Calculated properties

vdW-DF2 predicts that ε-FeSi [P213] (-4.5% uniaxial strain along [111]) has an energy relative to the unstrained structure of 26.69 meV atom⁻¹ and a uniaxial tensile stress (negative in compression) of -16.26 GPa.